At the r2SCAN+rVV10 level, a freestanding (111)-oriented ZrO2 thin film 5 cation layers thick, cut from the ferroelectric orthorhombic Pca2_1 phase (c as the polar axis, 2 O removed from each side per 46 Å² cell, 2 F added for every O removed) (remark: not checked against measurements; it may have no barrier to the lower form; only metastable; the k-mesh can miss a band edge) shows a χ (bulk CBM, P⁺ surface) of 3.86 eV and an electron affinity of the P− face measured from the bulk EC of 5.16 eV.
At the r2SCAN+rVV10 level, a freestanding (100)-oriented nonpolar Pbcn HfO2 thin film with a thickness of 6 cation layers (indices based on a 4.9 × 5.7 × 5.2 Å unit cell, -1.5% in-plane biaxial strain, no adsorbates) (remark: not checked against measurements; the k-mesh can miss a band edge) shows an EA (bulk band edge, mean of both faces) of 2.46 eV.
According to r2SCAN+rVV10, a freestanding (001)-oriented Hf0.5Zr0.5O2 thin film 6 cation layers thick, cut from the ferroelectric orthorhombic Pca2_1 phase (polar axis c, Hf and Zr in alternate planes, at +3% biaxial strain, with 1 × (OH⁻ added on the positive face and H⁺ added on the negative face) per 28 Å² cell) (remark: not checked against measurements; sensitive to the arrangement of H; the k-mesh can miss a band edge) has a χ (bulk CBM, P⁺ surface) of 2.36 eV and an electron affinity of the P− face measured from the bulk EC of 1.65 eV.